## Co15Ni2Pd (P-31m), (21-30) surface
r²SCAN results
surface energy: 2.51 J/m²